With rev-vdW-DF2//r2SCAN+rVV10, we obtain for the reaction Br(g) → Br(surface) on GaAs(110) + 1.5 Br/nm² (adsorbed on the bare surface) (1.35 nm² cell) (remark: r2SCAN+rVV10 missed its lab check on metals) a mean reaction energy (from zero up to this coverage) of -2.57 eV. Calculations on the reaction 1/2 Br2(g) → Br(surface) on initially bare CoSi2(111), ending in a Si-Co-Si trilayer, after adsorbing 12.8 Br per nm² (1.10 nm² cell) with RPBE//r2SCAN+rVV10 (remark: not checked against measurements; a rebuilt layer, which a real surface needn't reach) yield a mean reaction energy (from zero up to this coverage) of -0.92 eV and a mean reaction energy (from 8.2 per nm² up to this coverage) of -0.41 eV. With RPBE//r2SCAN+rVV10, we obtain for the reaction NH2(surface) + HF(g) → F(surface) + NH3(g) on NH2/H-terminated GaN(10-10) (NH2 on every top Ga, H on every top N) with 4.1 NH2 nm⁻² exchanged for F (0.99 nm² cell) (remark: not checked against measurements) a mean reaction energy (from zero up to this coverage) of -0.98 eV and a mean reaction energy (from 2.0 per nm² up to this coverage) of -0.87 eV. With r2SCAN+rVV10, we obtain for the reaction H(surface) + 1/2 I2(g) → I(surface) + 1/2 H2(g) on 4H-SiC(0001), with one H on each top Si atom, after replacing 1.0 H per nm² by I (0.98 nm² cell) (remark: this method missed its lab check on metals; on the hexagonally stacked one of this polytype's two terraces) a mean reaction energy (from zero up to this coverage) of -0.89 eV. Calculations on the reaction OH(surface) + HCl(g) → Cl(surface) + H2O(g) on Si(111) with a full OH monolayer on the surface Si atoms, after 5.2 nm⁻² of the OH have been replaced by Cl (1.15 nm² cell) with r2SCAN+rVV10 (remark: this method missed its lab check on metals) yield a mean reaction energy (from zero up to this coverage) of -0.16 eV and a mean reaction energy (from 2.6 per nm² up to this coverage) of -0.13 eV. Calculations on the reaction 1/2 I2(g) → I(surface) on tungsten (110) surface, bare before adsorption, with 7.1 × 10¹⁴ I atoms/cm² adsorbed (0.85 nm² cell) with r2SCAN+rVV10 (remark: this method missed its lab check) yield a mean reaction energy (from zero up to this coverage) of -2.30 eV and a mean reaction energy (from 4.7 per nm² up to this coverage) of -1.47 eV. Calculations on the reaction N(surface) + 2 H2O(g) → 2 O(surface) + NH3(g) + 1/2 H2(g) on ZrN(100), bare before modification, with each of 2.4 N per nm² replaced by 2 O (0.84 nm² cell) with rev-vdW-DF2//r2SCAN+rVV10 (remark: not checked against measurements; a rebuilt layer, which a real surface needn't reach) yield a mean reaction energy (from zero up to this coverage) of -1.84 eV and a mean reaction energy (from 1.2 per nm² up to this coverage) of -2.04 eV. With rev-vdW-DF2//r2SCAN+rVV10, we obtain for the reaction 1/2 F2(g) → F(surface) on initially bare Au(100), after adsorbing 11.9 F per nm² (1.34 nm² cell) (remark: r2SCAN+rVV10 missed its lab check; a rebuilt layer, which a real surface needn't reach) a mean reaction energy (from zero up to this coverage) of -1.70 eV and a mean reaction energy (from 8.9 per nm² up to this coverage) of -1.49 eV. Calculations on the reaction I(g) → I(surface) on niobium (110) surface, bare before adsorption, with 6.5 × 10¹⁴ I atoms/cm² adsorbed (0.92 nm² cell) with r2SCAN+rVV10 (remark: this method missed its lab check) yield a mean reaction energy (from zero up to this coverage) of -3.98 eV. With rev-vdW-DF2//r2SCAN+rVV10, we obtain for the reaction 1/2 H2(g) → H(surface) on iridium (111) surface, bare before adsorption, with 11.8 × 10¹⁴ H atoms/cm² adsorbed (0.76 nm² cell) (remark: r2SCAN+rVV10 missed its lab check) a mean reaction energy (from zero up to this coverage) of -0.46 eV and a mean reaction energy (from 7.9 per nm² up to this coverage) of -0.48 eV. With RPBE//r2SCAN+rVV10, we obtain for the reaction OH(surface) + HF(g) → F(surface) + H2O(g) on half-OH, half-H terminated Ge(100)-(2×1) surface (one of each per dimer, every OH on the same side of the row) with F in place of 3.1 OH per nm² (1.28 nm² cell) (remark: r2SCAN+rVV10 missed its lab check on metals) a mean reaction energy (from zero up to this coverage) of -0.33 eV and a mean reaction energy (from 2.3 per nm² up to this coverage) of -0.36 eV. Calculations on the reaction F(g) → F(surface) on silver (111) surface, bare before adsorption, with 3.5 × 10¹⁴ F atoms/cm² adsorbed (0.86 nm² cell) with r2SCAN+rVV10 (remark: this method missed its lab check) yield a mean reaction energy (from zero up to this coverage) of -3.76 eV. With r2SCAN+rVV10, we obtain for the reaction N(surface) + 3 HBr(g) → 3 Br(surface) + NH3(g) on initially bare β-Si3N4(10-10) surface after substitution of 3 Br for each of 1.5 N atoms per nm² (1.32 nm² cell) (remark: not checked against measurements; a rebuilt layer, which a real surface needn't reach) a mean reaction energy (from zero up to this coverage) of -5.51 eV and a mean reaction energy (from 0.8 per nm² up to this coverage) of -3.92 eV. Calculations on the reaction O(surface) + 2 HF(g) → 2 F(surface) + H2O(g) on fluorinated anatase TiO2(001), with 4.7 terminal F per nm², after replacing 0.8 O per nm² by 2 F each (1.28 nm² cell) with RPBE//r2SCAN+rVV10 (remark: not checked against measurements; a rebuilt layer, which a real surface needn't reach) yield a mean reaction energy (from zero up to this coverage) of -0.85 eV. With RPBE//r2SCAN+rVV10, we obtain for the reaction I(g) → I(surface) on rhodium (111) surface, bare before adsorption, with 4.0 × 10¹⁴ I atoms/cm² adsorbed (0.75 nm² cell) (remark: r2SCAN+rVV10 missed its lab check; r2SCAN+rVV10's magnetism here may be an artefact) a mean reaction energy (from zero up to this coverage) of -2.53 eV. Calculations on the reaction O(surface) + 2 HF(g) → 2 F(surface) + H2O(g) on initially bare rutile-phase SnO2(110) with O replaced by F (2 F per O) at an areal density of 2.3 O nm⁻² (1.29 nm² cell) with rev-vdW-DF2//r2SCAN+rVV10 (remark: not checked against measurements; sensitive to the slab's thickness) yield a mean reaction energy (from zero up to this coverage) of -1.75 eV and a mean reaction energy (from 1.6 per nm² up to this coverage) of -1.59 eV. With HSE06//r2SCAN+rVV10, we obtain for the reaction H(surface) + HF(g) → F(surface) + H2(g) on diamond(111), with one H on each top C atom, after replacing 4.6 H per nm² by F (0.88 nm² cell) (remark: r2SCAN+rVV10 missed its lab check on metals) a mean reaction energy (from zero up to this coverage) of 0.88 eV and a mean reaction energy (from 1.1 per nm² up to this coverage) of 0.89 eV. With r2SCAN+rVV10, we obtain for the reaction N(g) → N(surface) on ruthenium (10-10) surface, bare before adsorption, with 8.7 × 10¹⁴ N atoms/cm² adsorbed (0.92 nm² cell) (remark: this method missed its lab check; r2SCAN+rVV10's magnetism here may be an artefact) a mean reaction energy (from zero up to this coverage) of -5.49 eV. Calculations on the reaction O(surface) + 2 HBr(g) → 2 Br(surface) + H2O(g) on initially bare tetragonal SrTiO3(001), SrO-ended, after replacing 2.5 O per nm² by 2 Br each (1.21 nm² cell) with r2SCAN+rVV10 (remark: not checked against measurements; a rebuilt layer, which a real surface needn't reach) yield a mean reaction energy (from zero up to this coverage) of -3.26 eV and a mean reaction energy (from 0.8 per nm² up to this coverage) of -2.94 eV. Calculations on the reaction 1/2 Br2(g) → Br(surface) on palladium (111) surface, bare before adsorption, with 7.6 × 10¹⁴ Br atoms/cm² adsorbed (0.79 nm² cell) with rev-vdW-DF2//r2SCAN+rVV10 (remark: r2SCAN+rVV10 missed its lab check; a rebuilt layer, which a real surface needn't reach; its electronic state is in doubt; r2SCAN+rVV10's magnetism here may be an artefact) yield a mean reaction energy (from zero up to this coverage) of -1.35 eV and a mean reaction energy (from 5.1 per nm² up to this coverage) of -0.45 eV.